At the PET-OMAD-S (machine-learned potential) level, Mo5Ir4Rh (P4/mmm, no. 123) shows an elastic stiffness constant C44 of 193.7 GPa, a νH of 0.265, a longitudinal acoustic velocity (polycrystalline average) of 5.725 km/s, a speed of sound (shear waves, polycrystal) of 3.236 km/s and a Debye characteristic temperature from elastic data of 439.7 K. At the DFT (r2SCAN) level, Fe3CoNi (P4mm, no. 99) shows an electronic density of states near the Fermi level (within about 0.2 eV) of 0.718 states/eV per atom, an electron spin polarization in an energy window around EF of -63.63 % and a largest local spin magnetic moment μ_spin of 2.831 μ_B. According to DFT (PBEsol), a freestanding sheet of TiPtSe4 has an electron affinity (EA) of 4.72 eV. According to DFT (PBEsol), a film with its surfaces parallel to the (001) planes of TiTa2W8 (about 14 Å thick (on the ordered crystal's own axes), with Mo for the outermost W) has a work function Φ of 3.93 eV. At the r2SCAN+rVV10 level, the (100) surface of Zr2Co2Au (P4/mbm) (6.9 Å film) (remark: doubtful: it includes the strain energy of another functional's geometry) shows a γ_surf of 2.31 J/m2. According to hybrid DFT (HSE06), Y2Fe2CSi2 (C2/m) has an electronic density of states near the Fermi level (within about 0.4 eV) of 0.306 states/eV per atom. According to mBEEF, TiMnIrZn (F-43m, no. 216) has a magnetic moment of 0.95 Bohr magnetons per atom. According to DFT (PBEsol), a neutral oxygen vacancy (VO) (next to 3 Mo) in Ni2Mo3O8 (P63mc, no. 186) (26-atom cell, from the pure elements) has a defect formation energy of 4.68 eV. At the hybrid DFT (HSE06) level, a germanium dopant on an antimony site (GeSb) (site 2 of 2) in In2PSb (P1, no. 1) (1 in 9) (remark: doubtful) shows a substitutional energy of 1.26 eV. According to sX-LDA, a silver dopant on a calcium site (AgCa) in a sheet of CaMgSbI (1 in 8) (remark: doubtful) has a work function Φ of 6.47 eV. At the DFT (PBEsol) level, a neutral Sr vacancy in Sr2Au4GaAl3 (P-4m2) (30-atom cell) shows an electronic density of states near the Fermi level (within about 0.4 eV) of 0.477 states/eV per atom. According to DFT (PBEsol), a gallium dopant on a silicon site (GaSi) (next to 2 Si and 6 Zr) in ZrSi2 (C2/c, no. 15) (1 in 20) has an electronic density of states near the Fermi level (within about 0.4 eV) of 0.228 states/eV per atom. At the DFT (PBEsol) level, the (010) face of ZrRhAs (Pnma, no. 62) (7.8 Å film) shows a γ_surf of 2.19 J/m2. At the r2SCAN+rVV10+SOC level, the (11-20) face of LaPdSi (P63/mmc, no. 194) (8.4 Å film) shows an electronic density of states near the Fermi level (within about 0.2 eV) of 0.944 states/eV per atom. According to DFT (LDA), Pb substituting for Nb (site 2 of 2) in Ta2Nb3VN6 (P-6m2) (1 in 12) has an electronic density of states near the Fermi level (within about 0.4 eV) of 0.310 states/eV per atom. According to DFT (LDA), GaAl3Sb4 (P3m1, no. 156) has a calculated largest gap near EF of 0.351 eV and a calculated HOMO-LUMO gap of 0.351 eV. According to DFT (PBEsol), TaNb (R-3m, no. 166) has an E_f of 0.12 eV per atom. At the PBEsol+DMFT level, NaCuF3 (Pnma) shows a largest paramagnetic-state d-shell local moment at long times of 0.964 μ_B and a highest instantaneous on-site magnetic moment of the d electrons of 0.984 μ_B. At the vdW-DF-cx level, the (101) face of TiVGe (P4/nmm, no. 129) (9.5 Å film) shows an electronic density of states near the Fermi level (within about 0.2 eV) of 0.977 states/eV per atom. At the hybrid DFT (HSE06) level, the (110) surface of Ag2Cu3 (P4/nmm) (8.1 Å film) shows an electronic density of states near the Fermi level (within about 0.2 eV) of 0.221 states/eV per atom. According to DFT (r2SCAN), ScPtZn (P-62m, no. 189) has a mean atomic volume of 17.3 Å³/atom. According to HISS, the (10-10) face of Pd2NiAu (R-3m, no. 166) (4.0 Å film) has an electronic density of states near the Fermi level (within about 0.2 eV) of 0.292 states/eV per atom, an electron spin polarization in an energy window around EF of -7.46 % and a largest local spin magnetic moment μ_spin of 1.565 μ_B. At the hybrid DFT (HSE06) level, V9W (P21/m, no. 11) shows a calculated electronic band gap of 0.00 eV. According to HISS, a film with its surfaces parallel to the (11-20) planes of NiSnBi (about 8 Å thick (on the ordered crystal's own axes), with In for the outermost Sn) has a work function Φ of 4.56 eV.